Ru_{Si} in zinc-blende Ge₀.₅Si₀.₅ (No. 216) (in the growth that favours it most, with chemical potentials relative to the elements of -1.7 eV for Ru and 0 eV for Si) was studied in r2SCAN with HSE06 band edges (remark: the defect may not keep this charge in a larger cell; not checked against measurements), where its formation energy at the VBM for charge state -2 equals 5.50 eV.
Within r2SCAN with HSE06 band edges, Wᵢ in fluorite calcium fluoride (in the growth that favours it most, with chemical potentials relative to the elements of 0 eV for W) (remark: a lower state may be missing; the guest may have taken a host atom's site; an unsure finite-size correction; not checked against measurements) is found to have a formation energy at the VBM for charge state +5 of -12.18 eV.
H on O's site in rutile TiO2 (P42/mnm) (in the growth that favours it most, with chemical potentials relative to the elements of -0.71 eV for H and -3.71 eV for O) was studied in r2SCAN with HSE06 band edges (remark: not checked against measurements), where its formation energy at the VBM for charge state +1 equals -1.58 eV and its defect formation enthalpy with the Fermi energy at midgap equals 0.10 eV.
C_{O} in ζ-niobium(V) oxide (on the 8f site with 2 Nb neighbours at a mean 1.94 Å, in the growth that favours it most, with chemical potentials relative to the elements of 0 eV for C and -3.19 eV for O) was studied in r2SCAN with HSE06 band edges (remark: not checked against measurements), where its formation energy at the VBM for charge state +4 equals -8.23 eV, its formation energy at the VBM for charge state +3 equals -4.74 eV, its formation energy at the VBM for charge state +2 equals -2.03 eV, its formation energy at the VBM for charge state +1 equals 1.04 eV, its formation energy at the VBM for charge state 0 equals 4.37 eV and its formation energy at the VBM for charge state -1 equals 8.00 eV.